{"formula": "Ti2Ru5Ir", "sg": "Amm2, No. 38", "xc": "PET-MAD-S 1.6 (machine-learned potential)", "remark": "without LO-TO splitting", "highest phonon wavenumber at q = 0 (without LO–TO splitting) [cm⁻¹]": 250}
{"formula": "RbScCdF6", "sg": "P312", "xc": "HSE06", "computed direct gap Eg,dir [eV]": 7.313}
{"formula": "Ti3VO6", "sg": "R3", "xc": "PET-OMat-S (machine-learned potential)", "transverse acoustic velocity vT in polycrystalline form [km/s]": 3.898, "Debye temperature from elastic constants [K]": 590.8}
{"formula": "Mg5Au", "sg": "P4/mmm", "xc": "r²SCAN", "ΔHf [eV/atom]": -0.2}